Calculated properties

When the (Zr$_{Si}$–O$_{i}$) defect complex in quartz (silica) (space group P3$_2$21, trigonal) (charge -1, spin 1/2, about C1 symmetry, nucleus: O with 1 Si at 1.79 Å, 1 O at 2.04 Å and 1 Zr at 2.06 Å, part of the defect and with the most spin) is calculated with r2SCAN on HSE06 geometries (remark: in a test radical the isotropic part was over 25% off the all-electron value), the isotropic ¹⁷O hyperfine coupling a is -66.2 MHz and the axial ¹⁷O hyperfine coupling b (A∥ = a + 2b) is -94.8 MHz.
When an N atom (bonded to 1 Al at 1.89 Å and 3 Ga at 1.95 to 1.97 Å; 3.9 Å from the defect's centre; 6.1 Å into the Al0.25Ga0.75N from the interface at the N face (000-1) of Al0.25Ga0.75N) at interstitial H (charge -1; 4.8 Å into the Al0.25Ga0.75N from the interface at the N face (000-1) of Al0.25Ga0.75N) in a stack of Al2O3 on Al0.25Ga0.75N(0001) is calculated with DFT-HSE06 (remark: one small model of the interface; the glass has partly ordered), the intrinsic-atomic-orbital (IAO) charge of N (ground state) is -0.91 e.
When silver interstitial in amorphous HfSiO$_4$ (charge state q = +2, electron chemical potential at midgap, average over the cells' most stable sites) is calculated with DD-PBE0 on r2SCAN geometries (remark: not checked against measurements; a learned potential made the glass), the solution energy (against a free Ag atom) is 0.25 eV.
When the reaction SiH3CH3* → SiH2CH3* + H* on Ni/Si-terminated NiSi(111) precovered with 6.9 Cl per nm² (1.16 nm² cell) is calculated with harmonic transition-state theory on RPBE//rev-vdW-DF2 (remark: the saddle has no imaginary mode on a rigid slab; the surface itself rearranges; any barrier to entering the layer is left out), the log10 of the reaction probability per collision from the gas (300 °C, if the layer doesn't block it) is -13.0.
When a Ca$_{Ta}$ center in ferroelectric lithium tantalate is calculated with r2SCAN with HSE06 band edges (remark: a further charge may be stable), the highest stable charge is 1 e and the lowest stable charge is -3 e.
We ran DFT-r2SCAN on an O atom (bonded to 3 Ga; 3.61 Å from the defect) at an O vacancy holding one H (charge +1; as H on metal; the missing O was bonded to 1 In and 2 Ga; nearest metals Ga at 2.0 Å, In at 2.1 Å, Ga at 3.0 Å, Ga at 3.1 Å and Ga at 3.6 Å) in amorphous oxide of In and Ga in the atomic ratio 1:5 (remark: such values missed their lab check; a learned potential made the glass) and found that its quadrupole coupling C_Q of ¹⁷O is 5.49 MHz and its field-gradient asymmetry η is 0.51.
We ran RPBE//r2SCAN+rVV10 on the ligand transfer F* + SiHCl(CH3)2 → Cl* + SiHF(CH3)2, which hands Cl to a top Ga atom (originally bonded to 5 F) on amorphous GaF3 (1.39 nm² cell) (remark: r2SCAN+rVV10 missed its lab check on barriers; a more strongly bound state lies off this path; one site of one small amorphous model) and found that its overall barrier (largest rise from any state to a later one, desorption included) is 0.50 eV.
We ran transition-state theory with Eckart tunneling on ωB97M-V//ωB97X-D3(BJ) on the protolytic elimination of HCl from VOCl$_3$ + HI to form VOCl$_2$I in the gas phase (remark: this method missed its lab check on rates) and found that its log10 of the rate constant in cm³ molecule⁻¹ s⁻¹ (100 °C, high-pressure limit) is -23.8, its log10 of the rate constant in cm³ molecule⁻¹ s⁻¹ (200 °C, high-pressure limit) is -21.5, its log10 of the rate constant in cm³ molecule⁻¹ s⁻¹ (300 °C, high-pressure limit) is -20.0 and its log10 of the rate constant in cm³ molecule⁻¹ s⁻¹ (400 °C, high-pressure limit) is -18.8.
When a Pd$_{P}$ center in molybdenum phosphide (MoP) (space group P-6m2, hexagonal) is calculated with DFT-r2SCAN (remark: not checked against measurements), the solution energy (against bulk Pd and bulk P) is 3.28 eV.
We ran r2SCAN+rVV10 on rock-salt BaO with 4 Ca for Ba in 16 formula units (one quasi-random cell, stress-free, space group P1, pseudocubic axes a ≤ b ≤ c) (remark: this method missed its lab check; the cell is polar, so this may be a frozen ferroelectric's response) and found that its soft-mode frequency along a is 49 cm-1, its soft-mode frequency along b is 62 cm-1, its soft-mode frequency along c is 125 cm-1, its soft-mode share of the ionic permittivity along a is 0.21, its soft-mode share of the ionic permittivity along b is 0.14 and its soft-mode share of the ionic permittivity along c is 0.31.
When SiH$_3$Cl* → SiH$_2$Cl* + H* on Co/Si-terminated CoSi(100) with 0.6 iPr-dad per nm² (1.56 nm² cell, iPr-dad: 1,4-diisopropyl-1,4-diazabutadiene) is calculated with r2SCAN+rVV10//rev-vdW-DF2 (remark: the same calculation in rev-vdW-DF2 missed its lab check on clean surfaces' barriers; the slab's lower magnetic state isn't used), the reverse activation barrier from the separately adsorbed products is 0.81 eV and the energy of the transition state relative to the gas-phase reactant is -1.59 eV.
We ran r2SCAN molecular dynamics on one impact of a neutral 50 eV Ar atom on bare Ru(0001) (incident along the normal, aimed at a point 0.1 Å from the middle of the widest gap between the top atoms, on a line that passes 1.46 Å from Ru at the top and 1.58 Å from Ru at the top, slab at 0 K, depths below the host's highest atom, negative above it) (remark: one trajectory, not a mean) and found that its gain in potential energy (at 28.8 fs) is 25.03 eV, its gain in potential energy (at 38.7 fs) is 25.10 eV, its gain in potential energy (at 59.6 fs) is 27.04 eV, its gain in potential energy (at 87.7 fs) is 27.98 eV, its gain in potential energy (at 114 fs) is 31.60 eV and its gain in potential energy (at 140.1 fs) is 30.91 eV.